Computed values

PBEsol gives AsGa2Al2N5 in R3m a density of states within about 0.2 eV of the Fermi energy of 0.435 states/eV per atom.